First-principles data

Compound; Case; Theory; Remark; Result
near-interfacial V_O in an amorphous SiO2/InGaZnO4 bilayer, both layers amorphous; site with 1 Ga, 1 In and 1 Zn neighbors in amorphous InGaZnO4, 6.4 Å away from interface 1; TASK; "one site in one model; a metastable level in HSE06; the same calculation in HSE06 missed its lab check"; defect level (+1/0) above E_V of a-InGaZnO4 1.37 eV
O vacancy plus added NH near the interface between amorphous Al2O3 and the amorphous InGaZnO4 beneath it; 5.1 Å into the a-Al2O3 from interface 1; TASK; "one site in one model; a metastable level in HSE06; the glass itself may hold the carrier; the passivant doesn't stay bonded at the defect; the same calculation in HSE06 missed its lab check"; defect level (+2/+1) above E_V of a-InGaZnO4 0.54 eV